{"formula": "C15H15N3O2", "sg": "P-1, triclinic", "case": "4 GPa", "xc": "HISS", "calculated band gap [eV]": 1.90}
{"formula": "LaV2O6", "sg": "C2/m, monoclinic", "case": "+3% equibiaxial strain in (010)", "xc": "r2SCAN", "magnetic moment [μB/atom]": 0.11}
{"formula": "GaAl2Sb3", "sg": "P3m1, trigonal", "case": "P3m1 chemical order, 17% hetero-pairs", "xc": "PBEsol", "volume [Å³/atom]": 28.9}
{"formula": "AgGaO2", "sg": "Pna21", "case": "-1% biaxial strain in the (100) plane", "xc": "TM", "electron effective mass [m_e]": 0.23}
{"formula": "Ru2MoAl7Co", "sg": "Cm, monoclinic", "xc": "AM05", "magnetic moment [μB/atom]": 0.14}
{"formula": "PtFe4Ni3", "sg": "C2", "xc": "r2SCAN", "volume [Å³/atom]": 12.0}
{"formula": "Hf2CrMoN2", "sg": "Amm2, orthorhombic", "xc": "HSE06", "volume [Å³/atom]": 13.5}
{"formula": "CuHfF6", "sg": "R-3m, rhombohedral", "case": "at the lattice parameters of MnHfF6", "xc": "PBEsol", "calculated band gap [eV]": 0.00}
{"formula": "PdO2F5", "sg": "P1, triclinic", "case": "0.5 GPa", "xc": "r2SCAN+D3(BJ)", "volume [Å³/atom]": 12.1}
{"formula": "V2B", "sg": "I4/mcm, tetragonal", "xc": "OFR2", "formation energy [eV/atom]": -0.59}
{"formula": "cinnabar (HgS)", "sg": "P3_221, trigonal", "measured": "formation enthalpy = -13.9 kcal/mol (cinnabar, red form)", "xc": "r2SCAN", "remark": "doubtful: it includes the strain energy of another functional's geometry", "formation energy [eV/atom]": -0.27}
{"formula": "MgCd2HgS4", "sg": "I-42m, tetragonal", "xc": "LDA", "volume [Å³/atom]": 23.7}
{"formula": "Sn5C4O", "sg": "R-3m, rhombohedral", "xc": "HSE12s", "calculated band gap [eV]": 0.00}
{"formula": "Hg2Zn3S5", "sg": "R3m, rhombohedral", "case": "-1% uniaxial deformation along [1-100]", "xc": "Stillinger-Weber (force field)", "energy relative to the unstrained cell [meV/atom]": 0.595, "uniaxial stress, positive in tension [GPa]": -0.854}
{"formula": "Sc3GaAl3P7", "sg": "R3m, rhombohedral", "xc": "r2SCAN", "hole mass (harmonic mean over directions) [m_e]": 0.486}
{"formula": "N", "sg": "C2/m, monoclinic", "case": "1.5 GPa", "xc": "HSE06+D3", "change in volume [%]": -18.20}
{"formula": "C10H10FeN4O10", "sg": "P-1, triclinic", "xc": "LDA+U", "largest spin moment on one atom [μB]": 3.674}
{"formula": "LiS", "sg": "P6_3/mmc, hexagonal", "case": "+3% equibiaxial strain in (0001)", "xc": "TPSS", "calculated smallest direct gap [eV]": 1.566}
{"formula": "LaYTa2O8", "sg": "C2", "case": "+2% biaxial strain in the (001) plane", "xc": "PBEsol", "hole mass (harmonic mean over directions) [m_e]": 1.933, "energy relative to the unstrained cell [meV/atom]": 6.294, "mean in-plane stress, positive in tension [GPa]": 3.997}
{"formula": "HfVMo2N2", "sg": "Amm2, orthorhombic", "case": "at the lattice parameters of TiVMo2N2", "xc": "SCAN+rVV10", "density of states within about 0.2 eV of the Fermi level [states/eV per atom]": 0.538}
{"formula": "InSc2Al4N7", "sg": "R3m", "xc": "r2SCAN", "hole mass (harmonic mean over directions) [m_e]": 0.760}
{"formula": "PbCd2STe2", "sg": "Imm2", "case": "+1.5% biaxial strain in the (001) plane, other dimensions held", "xc": "HSE06", "calculated band gap [eV]": 1.63}
{"formula": "Pd4AuCuSn2", "sg": "Pmmm, orthorhombic", "case": "-4.5% equibiaxial strain in (001)", "xc": "SOGGA11", "volume [Å³/atom]": 16.2}
{"formula": "CoIrPt2Cu2", "sg": "C2/m, monoclinic", "xc": "PBEsol+DMFT", "largest lasting moment of a d shell in the paramagnet [μB]": 1.528, "largest instantaneous moment of a d shell [μB]": 1.842, "mass enhancement of the quasiparticles": 2.636}